A surface Cu atom (bonded to 9 Cu, and to O of the adsorbate; level with the adsorbate-free surface's top heavy atom) beside reacted POCl3 (split into Cl2OP (on Cu) and Cl (on Cu)) on bare Cu(111) (coverage 1.14 per nm²) was studied in PBEsol ΔSCF on r2SCAN+rVV10 geometries (remark: its lab check passed, but had no case like this; other products may be lower), where its core-level Cu 2p3/2 binding energy (from the Fermi level, calibrated to one measured line) equals 932.52 eV and its core-level Cu 2p3/2 binding-energy shift (relative to the substrate's own line) equals -0.29 eV.